## orthorhombic CaSbO₂Cl in Cmcm
DFT-r2SCAN results
net magnetic moment: 0.00 μB per atom

## CrMn2As2 in C2/m
DFT-r2SCAN results
net magnetic moment: 0.00 μB per atom

## trigonal GdScWO₆ in P-31c
r2SCAN+U results
remark: the magnetic order is undecided
net magnetic moment: 0.78 μB per atom

## MnFe2P6 in P2/m
DFT-PBE results
net magnetic moment: 0.11 μB per atom

## BaThO3 in Imma
r2SCAN+rVV10 results
net magnetic moment: 0.00 μB per atom

## tetragonal Ca₂BeN₂ in I4/mmm
r2SCAN+rVV10 results
net magnetic moment: 0.00 μB per atom

## hexagonal SmAgPb in P6₃mc
DFT-PBE results
remark: 4f moments left out
net magnetic moment: 0.00 μB per atom

## tetragonal MnF₂ in I4₁/amd
r2SCAN+U+rVV10 results
net magnetic moment: 0.00 μB per atom

## orthorhombic Ti₂FeCoAs₂ in Immm
DFT-r2SCAN results
net magnetic moment: 0.62 μB per atom

## tetragonal LiFeO₂ in P4/mmm
r2SCAN+U results
net magnetic moment: 0.00 μB per atom

## cubic Co₃NSe in Fd-3m
DFT-PBEsol results
net magnetic moment: 0.00 μB per atom

## tetragonal ScV₂H₇ in I4₁md
DFT-r2SCAN results
net magnetic moment: 0.00 μB per atom

## orthorhombic TaCo₂Ni in Ama2
DFT-r2SCAN results
remark: the magnetic order is undecided
net magnetic moment: 0.00 μB per atom

## perovskite CdSnO₃
DFT-r2SCAN results
net magnetic moment: 0.00 μB per atom

## orthorhombic VOF in Pmn2₁
r2SCAN+rVV10 results
net magnetic moment: 0.67 μB per atom

## orthorhombic GdMn₂ in Cmcm
DFT-r2SCAN results
net magnetic moment: 1.53 μB per atom
measured: GdMn2 (Fd-3m): saturation moment per atom 0.933 μB (0 K)

## orthorhombic CeOsIr in Imma
DFT-r2SCAN results
net magnetic moment: 0.00 μB per atom

## CuFeCl6 in P2/m
r2SCAN+U results
net magnetic moment: 0.00 μB per atom

## Ag3Cu3Mn2O10 in P-1
r2SCAN+U results
net magnetic moment: 0.00 μB per atom

## rhombohedral Pa₃Co₂ in R-3
DFT-r2SCAN results
net magnetic moment: 0.00 μB per atom

## rhombohedral EuMoCN in R3m
DFT-PBE results
net magnetic moment: 0.00 μB per atom

## triclinic OsVF₆ in P-1
r2SCAN+U results
net magnetic moment: 0.12 μB per atom

## hexagonal KBaBi in P-62m
DFT-r2SCAN results
net magnetic moment: 0.00 μB per atom

## KZnN in P63/mmc
r2SCAN+rVV10 results
net magnetic moment: 0.00 μB per atom